Computed values

r2SCAN predicts that migration of the vanadium interstitial in β-Si₃N₄ (+2 charge state, unpaired electrons: 3) has an E_mig along [0 0 1] of 0.98 eV.

r2SCAN predicts that Ru migration by the vacancy mechanism in Pt in Fm-3m (fcc, on Pt's site, paired with a vacancy of Pt) (remark: The final single points moved r2SCAN's barrier by -0.27 eV, so it depends on the k-points, or on which electronic state a run finds) has an E_mig for 3D diffusion of 1.92 eV, a highest TS energy among impurity hops of 1.92 eV, a diffusivity activation energy EA of 2.42 eV, a vacancy formation energy of 0.58 eV and a solute-vacancy binding energy (positive = attractive) of 0.08 eV.